Computed values

## reaction Hf(N(CH3)2)3(NH3)(Cp)* → Hf(N(CH3)2)2(NH3)(Cp)* + N(CH3)2* on Hf/N-terminated HfN(100)
harmonic transition-state theory on optB88-vdW//rev-vdW-DF2 results
remark: the same calculation in rev-vdW-DF2 missed its lab check on barriers
log10 of the forward rate constant in s⁻¹ at 200 °C: 6.8
log10 of the forward rate constant in s⁻¹ at 300 °C: 7.9
log10 of the forward rate constant in s⁻¹ at 400 °C: 8.7
common logarithm of the rate constant of the back reaction in s⁻¹ per site, at 300 °C and unit coverages: 1.0

## OH-terminated α-cristobalite SiO2(101), 4.9 single SiOH/nm², reaction O-Co(C5H5)* + iPrOH → O-Co(OiPr)* + CpH (co-reactant's ligand exchange; following O-H* + CoCp2 → O-Co(C5H5)* + CpH; the grafted Co is bonded to one O and one OH of the surface), surface cell area 1.63 nm²
RPBE//r2SCAN+rVV10 results
remark: not checked against measurements; the reference surface isn't in its lowest form; the reference surface relaxed to a lower form
energy of adsorption before reaction, with negative values for bound states: -0.36 eV

## gas-phase oxidative addition CuCp + CH3CH2I → Cu(C2H5)CpI
r2SCAN-D4//ωB97X-D3(BJ) results
remark: the same calculation in ωB97M-V missed its lab check on activation energies; backside and radical paths weren't searched
298 K activation enthalpy for the singlet channel measured from the separated-reactant asymptote: -93.5 kJ/mol

## bromine-covered silicon (001) 2×1 surface, neutral S atom on Si's site, surface cell area 2.36 nm²
rev-vdW-DF2//r2SCAN+rVV10 results
remark: r2SCAN+rVV10 missed its lab check; the dopant has lost some of that site's bonds
E(layer 2) − E(layer 9): -0.18 eV

## loss of one H atom from adsorbed (CH3)3CNH2 to the Co(0001) surface, leaving CH3C(CH2)(CH3)NH2* and H*
harmonic transition-state theory on r2SCAN+rVV10//rev-vdW-DF2 results
remark: the same calculation in rev-vdW-DF2 missed its lab check on barriers
log10 of the forward rate constant in s⁻¹ at 200 °C: 3.9
log10 of the forward rate constant in s⁻¹ at 300 °C: 5.4
log10 of the forward rate constant in s⁻¹ at 400 °C: 6.4
common logarithm of the rate constant of the back reaction in s⁻¹ per site, at 300 °C and unit coverages: 5.5
log10 γ at 300 °C, γ = reaction probability per gas-surface collision: -1.2

## interstitial Ir in amorphous LaAlO3, q = +1, EF = Eg/2 above the VBM, average of the lowest-energy sites of all cells
PBEsol on r2SCAN geometries results
remark: not checked against measurements; a learned potential made the glass
solution energy relative to bulk Ir: 2.89 eV
formation energy with μ_Ir set to the energy of an isolated Ir atom: -5.48 eV

## elementary step CH3CH2OH(ads) → CH3CHOH(ads) + H(ads) on Mo(110) at a toluene precoverage of 1.1 nm⁻², 1.75 nm² surface supercell
harmonic transition-state theory on optB88-vdW//rev-vdW-DF2 results
remark: the same calculation in rev-vdW-DF2 missed its lab check on clean surfaces' barriers
log10 of the forward rate constant in s⁻¹ at 200 °C: 5.7
log10 of the forward rate constant in s⁻¹ at 300 °C: 6.9
log10 of the forward rate constant in s⁻¹ at 400 °C: 7.7
common logarithm of the rate constant of the back reaction in s⁻¹ per site, at 300 °C and unit coverages: 2.8

## In-Zn-O in the amorphous phase (In:Zn at. ratio 2:1), O atom (bonded to 3 In and 1 Zn; 3.70 Å from the defect) at interstitial H (charge +1; as a hydroxyl; nearest metals Zn at 2.5 Å, In at 2.6 Å, In at 2.6 Å, Zn at 2.7 Å and In at 2.8 Å)
DFT-r2SCAN results
remark: such values missed their lab check; a learned potential made the glass; the sign means little, as η is near 1
C_Q(¹⁷O): -1.50 MHz
EFG asymmetry parameter η: 1

## amorphous Hf2Si2O5N2, reaction Hf-O + H2 → Hf-H + H-O of one molecule with one Hf-O bond, lowest found in a search over such bonds
PBE0-D3(BJ) on r2SCAN+rVV10 geometries results
remark: the same calculation in r2SCAN+rVV10 missed its lab check on reaction energies; a learned potential made the glass; the search is unsure in glasses with a metal
E(product) − E(empty glass) − E(free molecule): -0.37 eV

## unpassivated β-Ga2O3 (010) surface, etch step PF3(g) → F (on 2 Ga) + PF2 (on 1 Ga and 1 O), with the surface's Ga-O parted (PF3 breaking its P-F bond), 1.37 nm² supercell
rev-vdW-DF2//r2SCAN+rVV10 results
remark: not checked against measurements; the path starts from an adduct; the saddle covers only a later part of the step; the surface is metastable, as it has a lower form
activation energy from the adsorbed state: 0.16 eV
barrier height relative to the separated reactants: -0.77 eV

## loss of one H atom from adsorbed CH3CHCH to the surface, forming CH3CCH* and H*, on Al-terminated NiAl(100)
r2SCAN+rVV10//rev-vdW-DF2 results
remark: not checked against measurements
ΔE of reaction with adsorbates at infinite separation: -0.27 eV

## zinc-blende GaP in F-43m, Pt on Ga's site, charge -2, spin 1/2, about Cs symmetry, nucleus: P with 1 Pt at 2.32 Å and 3 Ga at 2.33 to 2.34 Å, 2.32 Å from the atom with the most spin
r2SCAN on HSE06 geometries results
net unpaired spin inside the atomic Voronoi polyhedron: 0.199 electrons

## amorphous In-Ga-Zn oxide (In:Ga:Zn = 1:1:2), O atom (neighbours Ga at 1.82 Å (which has 4 O), Ga at 1.91 Å (4 O), Zn at 1.99 Å (4 O); 3.55 Å from the defect) at interstitial H (charge -1; as H on metal; nearest metals Ga at 1.7 Å, In at 1.9 Å, Zn at 2.8 Å, Zn at 2.9 Å and Zn at 3.2 Å)
r2SCAN ΔSCF results
remark: not checked against measurements; a learned potential made the glass; usually not the lowest form at this charge; without the cell's charged background, about 0.2 eV higher per unit of positive charge
O 1s core-level binding energy shift relative to the O average in the defect-free film: 0.27 eV

## β-phase Si3N4 (0001) surface with areal densities of 6.0 NH2/nm² and 6.0 NH/nm², band of the symmetric Si-N stretch of NH bonded to two Si (mixed with the motion of the slab's own bonds; bend of SiH bonded to two Cl and N; one mode per cell) at the reacting site after the step N-H* + SiHCl3 → N-SiHCl2* + HCl, 1.5 nm² supercell
r2SCAN+rVV10 results
remark: the product may have lower forms
mean internuclear distance r of the bonds taking part in the stretch: 1.723 Å
bond-parallel Cartesian force constant k∥ between the two bonded atoms: 19.0 eV/Å²

## AlN(10-10) with one OH on each surface Al atom and one H on each surface N atom, F atom (in F6W; bonded to W, and to Al of the surface; one of 2 alike) of reacted WF6 (turned into F6OW (with O from the slab, on Al)), adsorbate coverage of 1.08 per nm²
HSE06 ΔSCF on r2SCAN+rVV10 geometries results
remark: not checked against measurements; the surface is metastable, as it has a lower form; other products may be lower
F 1s binding energy shift relative to F bonded to W in gas-phase WF6: -2.98 eV

## diamond(100)-(2×1), with one H on each dimer atom, etch step (*C)2(*CH)CH + H2O(g) → (*C)(*CH)CH(OH) + *CH (H2O breaking the C-C back bond), 1.01 nm² cell
rev-vdW-DF2//r2SCAN+rVV10 results
remark: not checked against measurements
energy change on adsorption of the intact reactant (negative if bound): -0.11 eV
ΔE_rxn from isolated reactants to product: 3.50 eV

## the aqueous equilibrium [Fe(NO3)(H2O)5]⁺ + NO3⁻ ⇌ [Fe(NO3)2(H2O)3] + 2 H2O, ligand, in any protonation state: nitrate
r2SCAN-D4/SMD//B3LYP-D4 with 12 explicit outer waters results
remark: the same calculation in ωB97M-V/SMD missed its lab check; the method's mean absolute error on like measurements is 2.9 log units
log K for binding at 25 °C: 4.8

## VOCl3 + AlI3 → VOCl2I + AlClI2 (gas-phase ligand exchange)
ωB97X-D3(BJ) results
V-I distance (new bond, first product): 2.47 Å
MBO of the newly formed V–I bond in product 1: 1.25
Hirshfeld partial charge on the V atom of the first product: 0.39 e

## diamond cubic Si, Se_{Si}-Sn_{Si} associate, spin magnetic moments of 1 and 0 μB in charge states +1 and 0, respectively
DFT-r2SCAN results
remark: such energies were too low in their lab check
vertical photoluminescence energy for electron capture at charge +1: 0.14 eV
vertical defect-to-conduction-band transition energy, initial charge 0: 0.17 eV
Eem for hole capture at q = 0 (vertical, if radiative): 0.61 eV
vertical absorption energy for exciting a valence band electron to the defect at charge +1: 0.64 eV

## CH3CH2OH adsorbed on the (111) surface of Ir precovered with 2.5 Me-amd per nm², 1.61 nm² cell, Me-amd: N,N'-dimethylacetamidinate
optB88-vdW//rev-vdW-DF2 results
remark: the same calculation in rev-vdW-DF2 missed its lab check on clean surfaces; the clean surface's cell may differ in width; it binds differently on the clean surface
adsorption energy difference from the bare surface (positive if weaker): -0.12 eV

## rhombohedral BaTiO3, Sc_{Ti} center, growth conditions chosen to minimise the dopant's formation energy, chemical potentials of -8.01 eV (Sc) and -8.56 eV (Ti) referenced to the elements
r2SCAN with HSE06 band edges + a polaron self-interaction correction results
remark: not checked against measurements
ΔEf(q = 0) with the Fermi energy at the VBM: 1.24 eV

## HfSiO4 in I4_1/amd, La_{Hf}-H_{i} associate, charge -1, spin 1/2, about C1 symmetry, nucleus: Si with 4 O at 1.62 to 1.64 Å, 1.87 Å from the atom with the most spin
PBEsol on HSE06 geometries results
remark: this charge is never the stable one
net unpaired spin inside the atomic Voronoi polyhedron: 0.005 electrons

## gaseous IrCp(py), name: (cyclopentadienyl)(pyridine)iridium
G0W0@ωB97X-D3(BJ)//ωB97X-D3(BJ) results
remark: not checked against measurements
EB of occupied level 7 (numbered from the HOMO, degenerate levels grouped): 11.0 eV
EB of occupied level 8 (numbered from the HOMO, degenerate levels grouped): 12.1 eV
EB of occupied level 9 (numbered from the HOMO, degenerate levels grouped): 13.3 eV
EB of occupied level 10 (numbered from the HOMO, degenerate levels grouped): 13.8 eV
EB of occupied level 11 (numbered from the HOMO, degenerate levels grouped): 14.3 eV
EB of occupied level 12 (numbered from the HOMO, degenerate levels grouped): 14.4 eV

## p(2×2)-O on Ru(0001) at a quarter monolayer in hcp hollows, band of the C-H stretch of CH3 bonded to three Ru (the lower in wavenumber of 2 such; one mode per cell) at the reacting site after the step AlMe3 → AlMe2* + Me*, 1.0 nm² supercell
r2SCAN+rVV10 results
remark: not checked against measurements; the product may have lower forms
infrared intensity per cell for polarization perpendicular to the surface: 0.0 km/mol

## a-InGaZnO (In:Ga:Zn = 1:3:6), Zn atom (bonded to 4 O; 3.63 Å from the defect) at interstitial H (charge -1; as a hydroxyl; nearest metals Zn at 2.4 Å, Ga at 2.4 Å, Zn at 2.5 Å, Zn at 2.6 Å and Ga at 2.6 Å)
HSE06 on r2SCAN geometries results
remark: such values missed their lab check; a learned potential made the glass; metals trap two of the electrons, and in HSE06 such forms are almost never as stable as charge +1; includes a lasting rearrangement of the glass
⁶⁷Zn quadrupole coupling constant (C_Q): -14.9 MHz

## In-Ga-O in the amorphous phase (In:Ga at. ratio 1:2), Ga atom (neighbours O at 1.85, 1.86, 1.87 and 2.06 Å; H at 1.89 Å; nearest metal Ga at 2.81 Å; 1.45 Å from the defect) at an O vacancy holding one H (charge 0; as H on metal; the missing O was bonded to 1 In and 3 Ga; nearest metals Ga at 1.4 Å, Ga at 2.2 Å, In at 2.3 Å, Ga at 2.7 Å and Ga at 3.3 Å)
DFT-r2SCAN results
remark: a learned potential made the glass; it may ionize in a larger cell; this form is never the stable one in HSE06
local s spin magnetization inside the PAW sphere: 0.012 electrons
atomic p spin population (PAW sphere): 0.016 electrons
d-projected spin population within the atomic PAW sphere: 0.012 electrons

## reaction Mo(C6H6)2* → Mo(cyclo[CCHCHCHCHCH])(C6H6)* + H* on Si-terminated Mo5Si3(110)
r2SCAN+rVV10//rev-vdW-DF2 results
remark: the same calculation in rev-vdW-DF2 missed its lab check
activation energy from the adsorbed reactant: 0.80 eV
ETS − E(gas-phase reactant): -0.41 eV

## As substituting for Si at the coincidence interface of Pnma NiSi(010) with two sheets of graphene, one solute per 1.13 nm² of interface, 4:21 surface-cell match, rotation angle 12.6°, graphene under 2.4% and 1% in-plane strain
r2SCAN+rVV10 results
remark: not checked against measurements; an idealized interface, with no sites tried inside the graphene
substitutional-solute segregation energy to the NiSi fracture surface from bulk NiSi (negative for favorable segregation): -1.32 eV

## MoO2Br2 adsorbed on the H-precovered (7.3 nm⁻²), Si-terminated (112) surface of tetragonal MoSi2, 1.24 nm² surface supercell
rev-vdW-DF2 results
remark: this method missed its lab check on clean surfaces; the surface itself rearranges; the layer rearranges into a higher form than its reference, and a lower one may exist
surface binding energy of the adsorbate, Eb (negative if bound): -2.90 eV

## Zn at the metal/ceramic-type coincidence boundary joining Ir(111) to the Si-terminated (111) face of 3C-SiC, area per solute 0.77 nm², supercell with 4:3 surface cells, rotation angle 30°, in-plane strains in SiC of 1.9% and 1.9%
DFT-r2SCAN results
remark: this method missed its lab check; an idealized interface, with no sites tried inside the SiC; the conductor would break within itself first; includes a transfer of charge that parted faces wouldn't have
ΔW_sep per solute atom (Rice-Wang), solute on the SiC fracture surface, negative for embrittlement: 0.09 eV
areal change in work of separation caused by the solute (negative if embrittling), solute on the SiC fracture surface: 0.02 J/m²

## HfZrO4 in Pc, Si on Hf's site, net spin 1 μB at charge +1 and 0 μB at charge 0
DD-r2SCAN + one-dimensional multiphonon theory with HSE06 coupling results
remark: it has rearranged away from the named sites; the host also self-traps holes; from an extrapolated curve; near or past the s-wave limit, so it only shows fast capture; such values missed their lab check badly, and real capture can be far faster
σp(T = 300 K) for direct multiphonon capture of a hole at a defect of charge 0: 2.1e-14 cm²

## a-InGaZnO (In:Ga:Zn = 2:1:2), O atom (bonded to 2 Ga and 2 Zn; 2.65 Å from the defect) at interstitial H (charge +1; as a hydroxyl; nearest metals Zn at 2.4 Å, Zn at 2.4 Å, In at 2.5 Å, In at 2.6 Å and Ga at 2.7 Å)
DFT-r2SCAN results
remark: such values missed their lab check; a learned potential made the glass
C_Q(¹⁷O): -2.95 MHz
EFG asymmetry parameter η: 0.55